| Compound | Symmetry | Method | Result |
|---|---|---|---|
| RuLa2N3 | Immm, orthorhombic | PBEsol+DMFT at 600 K, paramagnetic | DMFT mass enhancement 1/Z 1.43; γ per formula unit (DMFT) 15.4 mJ/(mol K²); DMFT local moment μ_loc (instantaneous) 1.692 μ_B; long-lived local magnetic moment (DMFT) 0.53 μ_B; DMFT gap in the paramagnetic phase 0.0 eV |
| ScTiN2 | R-3m | r²SCAN+DMFT at 600 K, paramagnetic | DMFT mass enhancement 1/Z 1.13; DMFT local moment μ_loc (instantaneous) 1.365 μ_B; long-lived local magnetic moment (DMFT) 0.09 μ_B; DMFT gap in the paramagnetic phase 0.0 eV |
| TiHfN2 | R-3m, rhombohedral | r²SCAN+DMFT at 600 K, paramagnetic | DMFT mass enhancement 1/Z 1.18; γ per formula unit (DMFT) 4.1 mJ/(mol K²); DMFT local moment μ_loc (instantaneous) 1.436 μ_B; long-lived local magnetic moment (DMFT) 0.11 μ_B; DMFT gap in the paramagnetic phase 0.0 eV |
| Ir3Ba2O8 | C2/m, monoclinic | PBEsol+DMFT at 600 K, paramagnetic | DMFT mass enhancement 1/Z 1.56; γ per formula unit (DMFT) 62.0 mJ/(mol K²); DMFT local moment μ_loc (instantaneous) 1.378 μ_B; long-lived local magnetic moment (DMFT) 0.45 μ_B; DMFT gap in the paramagnetic phase 0.0 eV |
| Sr2NbO4 | I4/mmm | PBEsol+DMFT at 600 K, paramagnetic | DMFT mass enhancement 1/Z 1.46; γ per formula unit (DMFT) 14.3 mJ/(mol K²); largest DMFT instantaneous local moment m_inst along the spin quantisation axis 1.49 μ_B; largest screened local moment along one axis from paramagnetic DMFT 0.38 μ_B; DMFT gap in the paramagnetic phase 0.0 eV |
| TaTi5N6 | C2/m, monoclinic | r²SCAN+DMFT at 600 K, paramagnetic | DMFT mass enhancement 1/Z 1.18; γ per formula unit (DMFT) 14.2 mJ/(mol K²); DMFT local moment μ_loc (instantaneous) 1.432 μ_B; long-lived local magnetic moment (DMFT) 0.11 μ_B; DMFT gap in the paramagnetic phase 0.0 eV |
| Ti2GeN | P6_3/mmc, hexagonal | r²SCAN+DMFT at 600 K, paramagnetic | DMFT mass enhancement 1/Z 1.16; γ per formula unit (DMFT) 5.3 mJ/(mol K²); DMFT local moment μ_loc (instantaneous) 1.524 μ_B; long-lived local magnetic moment (DMFT) 0.09 μ_B; DMFT gap in the paramagnetic phase 0.0 eV |
| WTi3N4 | Pm-3m, cubic | r²SCAN+DMFT at 600 K, paramagnetic | DMFT mass enhancement 1/Z 1.11; γ per formula unit (DMFT) 10.1 mJ/(mol K²); DMFT local moment μ_loc (instantaneous) 1.419 μ_B; long-lived local magnetic moment (DMFT) 0.05 μ_B; DMFT gap in the paramagnetic phase 0.0 eV |
| ZrWN2 | Pnma | PBEsol+DMFT at 600 K, paramagnetic | DMFT mass enhancement 1/Z 1.05; γ per formula unit (DMFT) 2.9 mJ/(mol K²); DMFT local moment μ_loc (instantaneous) 1.646 μ_B; long-lived local magnetic moment (DMFT) 0.06 μ_B; DMFT gap in the paramagnetic phase 0.0 eV |
| TiLa2N3 | Cmcm, orthorhombic | PBEsol+DMFT at 600 K, paramagnetic | DMFT mass enhancement 1/Z 1.02; γ per formula unit (DMFT) 6.9 mJ/(mol K²); DMFT local moment μ_loc (instantaneous) 1.34 μ_B; long-lived local magnetic moment (DMFT) 0.01 μ_B; DMFT gap in the paramagnetic phase 0.0 eV |
| KSbO3-type Ru3Bi3O11 | - | r²SCAN+DMFT at 600 K, paramagnetic | DMFT mass enhancement 1/Z 1.50; largest DMFT instantaneous local moment m_inst along the spin quantisation axis 1.63 μ_B; largest screened local moment along one axis from paramagnetic DMFT 0.43 μ_B; DMFT gap in the paramagnetic phase 0.0 eV |
| Nb2TaO6 | P4_2/mnm, tetragonal | PBEsol+DMFT at 600 K, paramagnetic | DMFT mass enhancement 1/Z 1.28; γ per formula unit (DMFT) 8.9 mJ/(mol K²); largest DMFT instantaneous local moment m_inst along the spin quantisation axis 1.44 μ_B; largest screened local moment along one axis from paramagnetic DMFT 0.21 μ_B; DMFT gap in the paramagnetic phase 0.0 eV |
| TaYN2 | Pnma, orthorhombic | r²SCAN+DMFT at 600 K, paramagnetic | DMFT mass enhancement 1/Z 1.04; γ per formula unit (DMFT) 0.9 mJ/(mol K²); DMFT local moment μ_loc (instantaneous) 1.54 μ_B; long-lived local magnetic moment (DMFT) 0.00 μ_B; DMFT gap in the paramagnetic phase 0.0 eV |
| BiCo2O6 | P-31m | r²SCAN+DMFT at 600 K, paramagnetic | DMFT mass enhancement 1/Z 1.41; γ per formula unit (DMFT) 29.2 mJ/(mol K²); largest DMFT instantaneous local moment m_inst along the spin quantisation axis 1.35 μ_B; largest screened local moment along one axis from paramagnetic DMFT 0.31 μ_B; DMFT gap in the paramagnetic phase 0.0 eV |
| Mo4N3 | Imm2, orthorhombic | r²SCAN+DMFT at 600 K, paramagnetic | DMFT mass enhancement 1/Z 1.10; γ per formula unit (DMFT) 7.7 mJ/(mol K²); DMFT local moment μ_loc (instantaneous) 1.697 μ_B; long-lived local magnetic moment (DMFT) 0.10 μ_B; DMFT gap in the paramagnetic phase 0.0 eV |
| Ti6CN3 | P2_1/m, monoclinic | r²SCAN+DMFT at 600 K, paramagnetic | DMFT mass enhancement 1/Z 1.15; DMFT local moment μ_loc (instantaneous) 1.535 μ_B; long-lived local magnetic moment (DMFT) 0.08 μ_B; DMFT gap in the paramagnetic phase 0.0 eV |